| formula | symmetry | case | functional | result |
|---|---|---|---|---|
| Al$_{2}$CN | P-4m2, #115 | - | r2SCAN | spin polarisation of the current, negative for the minority spin 0.00 %; lowest plasma frequency of any direction 0.46 eV; highest plasma frequency of any direction 6.33 eV; resistivity times mean free path 14.6 10⁻¹⁶ Ω m²; resistivity times mean free path, along the best axis 9.8 10⁻¹⁶ Ω m²; root-mean-square Fermi velocity 7.93 10⁵ m/s |
| V$_{4}$WO$_{9}$ | P-1, #2 | - | r2SCAN+U | bulk modulus 114 GPa |
| NaHgAsS$_{4}$ | I-4, #82 | - | DD-r2SCANH with spin-orbit coupling | excess of the least direct gap over the band gap by DD-r2SCANH 0.07 eV |
| K$_{10}$Zn$_{4}$Ge$_{4}$S$_{17}$ | I-4m2, #119 | - | HSE06 | formation energy -1.06 eV/atom |
| Cu$_{2}$AuTaTe$_{4}$ | P-42m, #111 | - | r2SCAN | formation energy -0.31 eV/atom |
| SnBi$_{3}$Sb$_{6}$ | R-3m, #166 | - | r2SCAN+rVV10 | net magnetic moment 0.00 μB/atom |
| NaAlBiSb3 | Pnma | temperature: 600, bands: hse06, carriers: electrons, doping: 19 | AMSET without the carriers' screening of phonons (r2SCAN's bands fitted to HSE06's, with spin-orbit coupling) | mobility of electrons at 600 K by AMSET 68 cm²/(V s); mobility of electrons at 600 K by AMSET along the second-best axis 87 cm²/(V s); share of polar phonons in the pure crystal's scattering of electrons at 600 K 84 %; rate at which polar phonons scatter electrons in the pure crystal at 600 K 52.6 per ps; mobility with 10¹⁹ electrons per cm³ at 600 K by AMSET 59 cm²/(V s); conductivity with 10¹⁹ electrons per cm³ at 600 K by AMSET 107 S/cm |
| TiV$_{2}$Ni$_{6}$ | Immm, #71 | - | r2SCAN | volume 11.5 Å³/atom |
| Cs$_{2}$Ge$_{2}$Te$_{5}$ | C2/c, #15 | temperature: 300 | r2SCAN+rVV10 | lattice thermal conductivity along c at 300 K by the Boltzmann equation in r2SCAN 0.20 W/(m K) |
| ZnBeTe$_{2}$ | Pna2$_{1}$, #33 | - | G0W0 with spin-orbit coupling | calculated band gap 2.92 eV |
| Sr$_{4}$ONH$_{2}$ | R-3m, #166 | (01-18) face | r2SCAN+rVV10 | work function 2.67 eV |
| KAlTaN$_{3}$ | Cc, #9 | - | r2SCAN+rVV10 | net magnetic moment 0.00 μB/atom |